surface step H2O* + F* ⟶ HF* + OH* on θ-CuAl2(001) terminated by Al; harmonic transition-state theory on RPBE//rev-vdW-DF2 (remark: a lower minimum lies just before the saddle); log10 of the forward reaction rate per site in s⁻¹ at unit coverages and 200 °C 6.0; log10 of the forward reaction rate per site in s⁻¹ at unit coverages and 300 °C 7.3; log10 of the forward reaction rate per site in s⁻¹ at unit coverages and 400 °C 8.3
Gd-doped polar orthorhombic Hf0.5Zr0.5O2 (Pca2₁) with Gd on 6.25% of cation sites and charge-compensating vacancies on 1.56% of O sites, (111) epitaxial film, -2% biaxial strain, alloy modeled by one Hf15Zr15Gd2O63 SQS; r2SCAN+rVV10; mass per unit volume 8.384 g/cm3; effective polar phonon wavenumber 312 cm^-1
Ge(111), with one F on each top Ge atom, etch step (*Ge)2GeF2 + HF(g) → (*Ge)GeF3 + *GeH (HF breaking the Ge-Ge back bond; once the site has reacted with 1 F2), 1.25 nm² cell; r2SCAN+rVV10 (remark: an adsorbed atom starts beneath the surface; other bonds change too); interatomic distance between the newly bonded Ge and F atoms in the product 1.73 angstrom; interatomic distance between the newly bonded Ge and H atoms in the product 1.51 angstrom
HCHO adsorbed on Si-terminated ZrSi2(021) (axes c < a < b); rev-vdW-DF2; shortest C–Si bond length between adsorbate and surface 1.93 angstrom; shortest O–Zr bond length between adsorbate and surface 1.98 angstrom; internal C-H bond length of the adsorbate 1.11 angstrom; internal C-O bond length of the adsorbate 1.41 angstrom
H-terminated Si(001)-(2×1) except at the reaction site, reaction BH2* + H* → BH* + H2(g) (elimination from an adsorbed fragment; the group's H leaves with the other site's H) at the two atoms of one dimer (Si-BH2 and Si-H), cell cross-section 2.36 nm² parallel to the surface; RPBE//r2SCAN+rVV10 (remark: not checked against measurements; the path's product lies well above the lowest); barrier for the back reaction of the adsorbed products 0.66 eV
the gas-phase dissociation BClBr⁻ → BCl + Br⁻; ωB97M-V//ωB97X-D3(BJ) (remark: not checked against measurements); dissociation energy (T = 0 K) 0.86 eV
cubic TiC, F hopping between interstitial positions, path: the lowest for long-range travel; r²SCAN (remark: a rival form or path lies close; not checked against measurements); lowest eigenvalue of the saddle-point elastic dipole tensor relative to the orientation-averaged ground state (positive for lattice expansion) -6.1 eV; intermediate principal value of the saddle-point elastic dipole tensor relative to the orientation-averaged ground state (positive = expansive) 10.1 eV; highest principal value of the activation elastic dipole tensor (saddle point minus orientation-averaged ground state, positive for expansion) 11.3 eV
SiH2Cl2 adsorbed on a silicon-terminated C54 TiSi2(111) surface already carrying 3.7 N(CH3)2 per square nanometer, 1.36 nm² of surface per periodic cell; r2SCAN+rVV10//rev-vdW-DF2 (remark: the same calculation in rev-vdW-DF2 missed its lab check on clean surfaces; an adsorbed state may be short-lived; it may split as it lands; it binds differently on the clean surface); change in adsorbate binding energy from the clean surface (positive = weakened, negative = strengthened) 0.11 eV
fluorinated monoclinic HfO2(001), with 7.6 bridging F per nm², recoil ejection of O from the surface, O bonded to 2 Hf atoms of the slab and 0.21 Å lower than the highest atom, initial velocity along the outward normal, 1.06 nm² supercell, T = 0 K; r²SCAN (remark: not checked against measurements); unrelaxed removal energy of neutral O (all atoms fixed) 9.79 eV
β-Si3N4(0001) substrate with reactive-site densities of 6.0 NH2/nm² and 6.0 NH/nm², reaction N-Hf(C5H5)(NMe2)2* + NH3 + NH3 → N-Hf(C5H5)(NH2)(NMe2)* + HNMe2 + NH3 (co-reactant's ligand exchange; following N-H* + HfCp(NMe2)3 → N-Hf(C5H5)(NMe2)2* + HNMe2; the grafted Hf is bonded to one NH of the surface), cell cross-section 1.50 nm² parallel to the surface; r2SCAN+rVV10 (remark: this method missed its lab check on barriers); energy barrier measured from the adsorbed state 0.89 eV; ETS relative to separated reactants 0.08 eV; barrier for the back reaction of the adsorbed products 0.47 eV
gaseous CoMe, name: methylcobalt; ωB97M-V//ωB97X-D3(BJ); contribution of cobalt 4s atomic orbitals to the molecular orbital that loses an electron on vertical ionization 47 %; contribution of cobalt 3d atomic orbitals to the molecular orbital that loses an electron on vertical ionization 47 %; contribution of carbon 2p atomic orbitals to the molecular orbital that loses an electron on vertical ionization 5 %; hole-orbital RMS radius (vertical ionisation) 1.4 angstrom
amorphous InGaO_x (In/Ga = 1/2), O atom (neighbours Ga at 1.84 Å (which has 3 O), Ga at 1.88 Å (4 O), Ga at 2.01 Å (5 O); 3.0 Å from the defect) at an O vacancy (charge +1; the missing O was bonded to 3 Ga; nearest metals Ga at 2.0 Å, Ga at 2.1 Å, Ga at 2.4 Å, Ga at 2.8 Å and Ga at 3.3 Å); LAK on r2SCAN geometries (remark: a learned potential made the glass; this form is never the stable one in HSE06); atomic s spin population ρs in the PAW sphere 0.005 electrons; p component of the local spin magnetization in the PAW sphere 0.042 electrons
isolated neutral Li–Si diatomic system, lowest electronic state found, relative to the separated-atom limit; scalar-relativistic LDA (remark: not checked against measurements); interaction energy ΔE_int at 0.25 Å 694.7 eV; interaction energy ΔE_int at 0.3 Å 497.2 eV; interaction energy ΔE_int at 0.35 Å 367.6 eV; interaction energy ΔE_int at 0.4 Å 273.9 eV; interaction energy ΔE_int at 0.45 Å 205.0 eV; interaction energy ΔE_int at 0.5 Å 154.2 eV
short-circuited W(110)/ZrO2(001)/W(110) capacitor with a polar Pca2_1 film, film thickness 6 cation planes, BCC W electrodes strained to the film, sharp interfaces, single domain, cubic fluorite reference for P; LDA on r2SCAN+rVV10 geometries (remark: the same calculation in HSE06 missed its lab check; the film is so thin that its interfaces distort its middle); electron injection barrier at the electrode from which the polarization points away 1.28 eV; conduction-band offset from the electrode Fermi level (P toward the interface) 1.41 eV; hole injection barrier at the electrode from which the polarization points away 2.57 eV; p-type SBH (polarization into the interface) 2.44 eV
low-density amorphous InGaZnO4 (5.24 g/cm³), In atom (with a share of the trapped electrons; neighbours O at 2.16, 2.18, 2.20 and 2.29 Å; nearest metal Ga at 2.64 Å; 2.96 Å from the defect) at interstitial H (charge -1; as a hydroxyl; nearest metals Zn at 2.7 Å, In at 2.8 Å, Ga at 2.8 Å, In at 3.0 Å and Zn at 3.1 Å); r²SCAN (remark: a learned potential made the glass; metals trap two of the electrons, and in HSE06 such forms are almost never as stable as charge +1; includes a lasting rearrangement of the glass); defect-induced increase in the s-electron population of the atom's sphere 0.09
reaction Ru(C6H6)(chd)(g) + 24 O3(g) → Ru(s) + 12 CO2(g) + 7 H2(g) + 24 O2(g), chd: 1,3-cyclohexadiene; RPBE//rev-vdW-DF2 (remark: this method missed its lab check, putting depositions too far uphill); ΔE_elec of reaction -83.29 eV; Gibbs free energy of reaction at 200 °C and 1 bar partial pressure of each gas -95.87 eV; Gibbs free energy of reaction at 300 °C and 1 bar partial pressure of each gas -98.33 eV; Gibbs free energy of reaction at 400 °C and 1 bar partial pressure of each gas -100.75 eV